At the r²SCAN+SOC level, Au₅Ag₂In₃(0 0 1) (space group C2/c, monoclinic) (10.3 Å slab) (remark: doubtful: it includes the strain energy of another functional's geometry) shows a surface formation energy of 0.8 J/m2.